Computed values

## lone Cu adatom on an Sn-doped Cu(111) surface (1/4 of top-layer sites substituted)
RPBE results
remark: the same calculation in r2SCAN+rVV10 missed its lab check on metal adatoms; the added element's arrangement is assumed
adatom adsorption energy, E_ads = E(slab+atom) − E(slab) − E(atom): -2.250 eV